Calculated properties

At the DFT-HSE06 level, H interstitial in amorphous Sn-Zn-O (Sn:Zn = 1:1) (155-atom supercell, sample 1) (remark: a learned potential made the glass; the activation energy is too high, to judge by measurements on In-Ga-Zn oxides) shows a long-range migration barrier from the deepest site (charge +1) of 1.49 eV.
At the DFT-r2SCAN level, gallium(III) antimonide (GaSb) [No. 216] (under uniaxial strain perpendicular to (111), in-plane lattice parameters fixed) shows a volume change (at 1.2% tensile strain) of 1.2 %, a volume change (at 3% tensile strain) of 3.0 %, a volume change (at 6% tensile strain) of 6.0 %, a volume change (at 9% tensile strain) of 9.0 %, a volume change (at 12% tensile strain) of 12.0 % and a volume change (at 15% tensile strain) of 15.0 %.
According to optB86b-vdW on r2SCAN geometries, vacancy-mediated Sb diffusion in ditantalum carbide (Ta2C) [No. 164] (Ta-site substitutional–vacancy pair, vacancy also on the Ta site) (remark: not checked against measurements) has a solute-vacancy binding energy (positive if they attract) of 2.03 eV.
According to r2SCAN with half a core hole, an O atom (neighbours Ga at 1.92 Å (which has 4 O), Ga at 1.93 Å (4 O), Zn at 2.08 Å (4 O), Ga at 2.18 Å (5 O)) in amorphous GaZnO_x (Ga/Zn = 1/1) (defect-free, melt-quenched sample 3, broadened by 1 eV, energy scale aligned to the experimental peak of ZnO) (remark: not checked against measurements; a learned potential made the glass) has a peak cross-section of the O K-edge absorption (1st of 2 peaks) of 1.80 Mb and a peak cross-section of the O K-edge absorption (2nd of 2 peaks) of 1.56 Mb.
According to PBEsol on r2SCAN+rVV10 geometries, a T-phase (P4mm) BaTiO3 (001) layer between two grounded Pt (001) contacts (17 cation planes, TiO2-terminated, fcc Pt strained to the film, abrupt single-domain model, Al in place of all the outermost cations at the top interface, polarized toward the top interface) (remark: the same calculation in HSE06 missed its lab check; carriers spilled into the film in r2SCAN+rVV10, so barriers and fields reflect a pinned band edge, not the interface) has an electron barrier (interface that the polarization points away from) of 0.24 eV, an electron barrier (interface that the polarization points toward) of -0.25 eV, a hole barrier (interface that the polarization points away from) of 1.57 eV and a hole barrier (interface that the polarization points toward) of 2.06 eV.
At the LC-ωPBE-D3(BJ)/SMD//B3LYP-D4 level, the aqueous cleavage of the B-O bond of B(OH)2-OB(OH)2 (a cluster model of B2O3) by H3PO4 (3 further explicit waters, etchant at 1 mol/L, associative path) (remark: this method missed its lab check) shows a Gibbs energy of the first intermediate relative to the separated reactants (adduct, 25 °C) of 31.6 kJ/mol.
At the DFT-r2SCAN level, an In atom (bonded to 6 O; 3.54 Å from the defect) at an O vacancy with one H 3.4 Å away (charge -1; as H on metal; the missing O was bonded to 4 Zn; the metals nearest to the vacant site are In at 1.8 Å, Zn at 1.9 Å, Zn at 1.9 Å, Zn at 2.7 Å and Zn at 3.1 Å) in amorphous In-Zn oxide (In:Zn = 1:3) (remark: such values missed their lab check, which had only other elements; a learned potential made the glass; it may ionize in a larger cell; metals trap two of the electrons, and in HSE06 such forms are almost never as stable as charge +1) shows a quadrupole coupling C_Q of ¹¹⁵In of -205 MHz and a field-gradient asymmetry η of 0.43.
At the DFT-r2SCAN level, one impact of a neutral 50 eV Ar atom on (2×1)-reconstructed silicon (100) surface with one chlorine atom bonded to each dimer atom (incident at 30° from the normal, on a line that passes 1.19 Å from Cl 1.9 Å above the top and 1.03 Å from Si 1.2 Å below the top, slab at 0 K) (remark: not checked against measurements; one trajectory, not a mean) shows a lasting energy change (of the relaxed slab and whatever left it, at rest, over the untouched slab and the free projectile) of 7.07 eV.
According to r2SCAN+rVV10, a surface Hf atom (bonded to 6 O, and to O of the adsorbate; 3.3 Å below the adsorbate-free surface's top heavy atom) beside intact adsorbed Co(CO)3(NO) on a-HfO2 (6.7 OH/nm²) (coverage = 0.84/nm2) (remark: one small patch, and a learned potential made the glass) has a shortest bond length Hf-O of 1.96 Å, a longest bond length Hf-O of 2.25 Å and a bond length Hf-O (to the adsorbate) of 2.73 Å.
According to LAK on r2SCAN geometries, a Zn atom (neighbours O at 1.93, 1.96 and 1.98 Å; H at 1.76 Å; nearest metal Ga at 2.97 Å; 1.76 Å from the defect) at an O vacancy holding one H (charge 0; as H on metal; the missing O was bonded to 2 Ga and 1 Zn; nearest metals Ga at 1.8 Å, Ga at 1.8 Å, Zn at 1.9 Å, Zn at 3.3 Å and Zn at 3.4 Å) in amorphous GaZnO_x (Ga/Zn = 1/5) (remark: a learned potential made the glass; it may ionize in a larger cell; this form is never the stable one in HSE06) has a net s spin on the atom (in its PAW sphere) of -0.003 electrons, a net p spin on the atom (in its PAW sphere) of 0.000 electrons and a net d spin on the atom (in its PAW sphere) of 0.010 electrons.
At the harmonic transition-state theory on RPBE//rev-vdW-DF2 level, ZrF4* + H* ⟶ ZrF3* + HF* on the Al-terminated (110) slab of ZrAl3 in the D0₂₃ structure (remark: a lower minimum lies just before the saddle) shows a log10 of the forward rate constant in s⁻¹ (200 °C, per site at unit coverages) of -15.6, a log10 of the forward rate constant in s⁻¹ (300 °C, per site at unit coverages) of -10.3 and a log10 of the forward rate constant in s⁻¹ (400 °C, per site at unit coverages) of -6.6.
According to r2SCAN molecular dynamics, one impact of a neutral 25 eV Ar atom on monolayer of WSe2 (incident along the normal, aimed at a point 0.1 Å from the middle of the widest gap between the top atoms, on a line that passes 1.81 Å from Se at the top and 1.94 Å from Se at the top, slab at 0 K, depths below the host's highest atom, negative above it) (remark: one trajectory, not a mean) has a distance from the projectile to its nearest atom (at 38.2 fs) of 2.09 Å, a distance from the projectile to its nearest atom (at 81.4 fs) of 2.48 Å, a distance from the projectile to its nearest atom (at 114.5 fs) of 2.61 Å, a distance from the projectile to its nearest atom (at 135.7 fs) of 2.66 Å, a distance from the projectile to its nearest atom (at 165.3 fs) of 3.36 Å and a distance from the projectile to its nearest atom (at 178.7 fs) of 3.92 Å.
At the optB88-vdW//rev-vdW-DF2 level, Ni(acac)2 adsorbed on Al-terminated Ni2Al3(10-11) (acac: acetylacetonate) (remark: the same calculation in rev-vdW-DF2 missed its lab check on binding energies) shows a harmonic free energy of adsorption at 10 Pa (200 °C) of -4.31 eV, a harmonic free energy of adsorption at 10 Pa (300 °C) of -4.00 eV and a harmonic free energy of adsorption at 10 Pa (400 °C) of -3.69 eV.
At the optB88-vdW//rev-vdW-DF2 level, the reaction HCOOH* → CHOH* + O* on Rh(211) precovered with 1.7 (MeCp) per nm² (1.78 nm² cell) (remark: the same calculation in rev-vdW-DF2 missed its lab check on clean surfaces' barriers; the layer has a lower arrangement that the search missed) shows an activation barrier from the adsorbed reactant of 0.85 eV and a reverse activation barrier from the separately adsorbed products of 1.02 eV.
At the DFT-HSE06 level, Ca_{Y}-N_{O} in cubic yttrium sesquioxide [No. 206] (charge -1, spin 1/2, on the Y site with 6 O at a mean 2.28 Å, about C1 symmetry, nucleus: O with 3 Y at 2.23 to 2.29 Å and 1 Ca at 2.31 Å, 3.03 Å from the atom with the most spin) shows a net p spin on the atom (in its PAW sphere) of 0.013 electrons.
According to PBEsol on HSE06 geometries, Zr_{Al}-Zr_{Al} in 2H-aluminium nitride (charge +1, spin 1/2, about Cs symmetry, nucleus: Al with 4 N at 1.86 to 1.91 Å, 3.11 Å from the atom with the most spin) (remark: the isotropic part lacks core polarization) has an isotropic ²⁷Al hyperfine coupling a of 2.46 MHz and an axial ²⁷Al hyperfine coupling b (A∥ = a + 2b) of 3.02 MHz.
According to a mean-field microkinetic model on r2SCAN+rVV10//rev-vdW-DF2 (worse than guessing on published processes), thermal ALD of Cu on Cu(111) from [Cu(Me-amd)]2, then CH3CH(CH3)OH (doses: 10 Pa for 2 s then 100 Pa for 10 s, with 5 s purges, Me-amd: N,N'-dimethylacetamidinate) (remark: this model missed its lab check; the precursor already loosens a ligand as it lands; the model has no sink for the precursor's carbon, so any that stays limits growth; unlimited, CVD-like growth from an endless supply of gas, with solid C favoured) has a net Cu growth per cycle (400 °C) of 240000 atoms/nm².
According to HSE06 on r2SCAN geometries, an O atom (bonded to 1 Ga and 3 Zn; 3.94 Å from the defect) at interstitial H (charge -1; as H on metal; nearest metals Zn at 1.6 Å, Zn at 1.8 Å, Ga at 2.5 Å, Zn at 3.1 Å and Zn at 3.3 Å) in amorphous InGaZnO_x (In/Ga/Zn molar ratio 1/3/6) (remark: such values missed their lab check; a learned potential made the glass; usually not the lowest form at this charge) has a quadrupole coupling C_Q of ¹⁷O of 2.90 MHz.
According to r2SCAN on HSE06 geometries, Hf on Si's site next to Si on N's site in beta-Si3N4 [P63/m] (charge 0, spin 1/2, on the N site with 3 Si at a mean 1.74 Å, about C1 symmetry, nucleus: Si with 4 N at 1.71 to 1.76 Å, 3.49 Å from the atom with the most spin) (remark: the isotropic part lacks core polarization) has an isotropic ²⁹Si hyperfine coupling a of -10.7 MHz and an axial ²⁹Si hyperfine coupling b (A∥ = a + 2b) of -0.32 MHz.
At the r2SCAN on HSE06 geometries level, a N_{Ga} center in wurtzite gallium mononitride [No. 186] (charge -2, spin 1, about C1 symmetry, nucleus: Ga with 4 N at 1.84 to 2.01 Å, 2.79 Å from the atom with the most spin) (remark: the state is in doubt; the ground state is unsure) shows a quadrupole coupling eQVzz/h of ⁶⁹Ga of -33.1 MHz and a net spin on the atom (in its Voronoi cell) of 0.002 electrons.
According to DFT-HSE06, (V_O + H) near the interface of amorphous SiO2 with overlying monoclinic HfO2(001) (2.5 Å inside the m-HfO2 layer, measured from interface 1) (remark: one site in one model; the passivant doesn't stay bonded at the defect; its depth differs with its charge; not checked against measurements) has a binding energy (positive if bound) relative to interstitial H 4.7 Å into the monoclinic HfO2 (Fermi level at the VBM of monoclinic HfO2) of 0.51 eV.
At the RPBE level, zirconium(III) nitride (ZrN) [No. 225] ((110)[1-10] shear with a fixed superimposed hydrostatic pressure of 8 GPa, other stresses relaxed to their hydrostatic values, stress and strain in excess of the hydrostatic preload) shows a true shear stress (at 1.4% shear strain) of 3.07 GPa, a true shear stress (at 3.5% shear strain) of 7.72 GPa, a true shear stress (at 7% shear strain) of 15.3 GPa and a true shear stress (at 10.5% shear strain) of 21.7 GPa.
At the HSE06 on r2SCAN geometries level, an In atom (neighbours O at 2.08, 2.09, 2.13, 2.21, 2.21 and 2.64 Å; nearest metal Ga at 3.25 Å; 2.59 Å from the defect) at interstitial H (charge +1; as a hydroxyl; nearest metals Ga at 2.2 Å, In at 2.6 Å, In at 2.6 Å, In at 2.7 Å and In at 2.7 Å) in amorphous InGaO_x (In/Ga = 3/1) (remark: such values missed their lab check, which had only other elements; a learned potential made the glass) shows a quadrupole coupling C_Q of ¹¹⁵In of -143 MHz and a field-gradient asymmetry η of 0.54.
At the RPBE ΔSCF on r2SCAN+rVV10 geometries level, a surface Ti atom (bonded to 5 N, and to O and Al of the adsorbate; 0.1 Å below the adsorbate-free surface's top heavy atom) beside the adsorbed product of the step AlMe2(OiPr) → AlMe(OiPr)* + Me* on clean TiN(100) surface (coverage = 0.86/nm2) (remark: its lab check passed, but had no case like this; the program warned about the relaxation's electronic state; the product may have lower forms) shows a core-level Ti 2p3/2 binding-energy shift (relative to the substrate's own line) of -0.24 eV.
At the r2SCAN ΔSCF level, an Al atom (bonded to 4 O at 1.70 to 1.82 Å; 5.2 Å into the amorphous Al2O3 from the electrode's outer plane) in a stack of Mo(110)/a-Al2O3/Mo(110) (remark: atoms' shifts narrowly missed their lab check; one small model of the interface; the stack has a lower, rebuilt form; the oxide's binding energies are probably too high) shows a core-level Al 2p binding energy (from the Fermi level, calibrated to one measured line) of 75.05 eV.
At the DFT-HSE06 level, Ca_{La}-F_{O} in rhombohedral lanthanum aluminium oxide [No. 167] (energetically preferred configuration in each charge state) (remark: rough, as the host's stress is far from linear; depends on the cell's size; not checked against measurements) shows a pressure coefficient of the transition level's height above the valence band (+1/0) of -4 meV/GPa and a pressure coefficient of the transition level's depth below the conduction band (+1/0) of -5 meV/GPa.
At the DFT-HSE06 level, O_i near the SiO2/4H-SiC interface, polar (0001) and (000-1) faces (4H-SiC (000-1) C-face/SiO2, interface 2, 4.9 Å into the 4H-SiC, charge +2 bonded to 1 C and 2 Si, charge -2 bonded to 3 Si) (remark: one site in one model; this method missed its lab check) shows an isotropic C-13 hyperfine coupling of the atom with the most spin (charge state +1) of 79.5 MHz.
According to DFT-r2SCAN, ZnSe (F-43m) with Al on 6.25% of the Zn sites (1.4×10²¹ cm⁻³) (periodic array of neutral dopants, at the undoped r2SCAN lattice, no spin-orbit coupling) (remark: the same calculation in HSE06 missed its lab check) has a rise of the absorption edge (undoped host with as many electrons in rigid bands) of 1.477 eV, an optical effective mass (undoped host with as many electrons in rigid bands) of 0.409 m_e and a unscreened plasma energy (undoped host with as many electrons in rigid bands) of 2.15 eV.
According to r2SCAN on HSE06 geometries, a Fe_{La} center in hexagonal lanthanum sesquioxide [No. 164] (charge +1, spin 3, about Cs symmetry, nucleus: La with 7 O at 2.33 to 2.71 Å, 3.38 Å from the atom with the most spin) has a net spin on the atom (in its Voronoi cell) of 0.001 electrons.
According to optB88-vdW//rev-vdW-DF2, CH2CCH adsorbed on Ir(100) (remark: the same calculation in rev-vdW-DF2 missed its lab check) has a formation energy (against CH4(g) and H2(g)) of 1.72 eV.
According to DFT-r2SCAN, an O atom (bonded to 1 In, 2 Ga and 1 Zn at 1.84 to 2.32 Å) in amorphous In-Ga-Zn oxide (In:Ga:Zn = 1:1:2) (defect-free, quenched sample 8) (remark: such values missed their lab check; a learned potential made the glass) has a quadrupole coupling C_Q of ¹⁷O of 2.73 MHz and a field-gradient asymmetry η of 0.71.
According to DFT-r2SCAN, Ge_{Zr}-Si_{Zr} in m-zirconium(IV) oxide (charge +1, C1 symmetry, local vibrational mode: the 2nd highest of 3, mainly a stretch of O-Si) (remark: its lab check passed, but had no case like this) has an isotope shift of the harmonic wavenumber (³⁰Si in place of ²⁸Si at the defect's Si) of -5.8 cm-1 and an isotope shift of the harmonic wavenumber (¹⁸O in place of ¹⁶O at an O 1.64 Å from the defect's Si) of -32.7 cm-1.